First-principles data

| formula | symmetry | system | method | formation energy [eV] |
|---|---|---|---|---|
| HfZrS4 | P-3m1 | neutral S vacancy (next to 3 Hf), 24-atom cell, from the pure elements | MACE-MPA-0+D3(BJ) (machine-learned potential) | 3.7 |